Compound  Case  Method  Remark  Core-level C 1s binding-energy shift (relative to C bonded to 3 C and Hf in gaseous Hf(MeCp)2Me(OMe)) [eV]
amorphous SiO2 with 4.1 F atoms/nm²  C atom (bonded to 3 C and Hf; one of 2 alike) of intact adsorbed Hf(MeCp)2Me(OMe), surface concentration Γ = 0.69 nm⁻²  PBEsol ΔSCF on r2SCAN+rVV10 geometries  not checked against measurements; one small patch, and a learned potential made the glass; the surface is metastable, as it has a lower form; partly dissociated, with a bond stretched by over 18%  0.50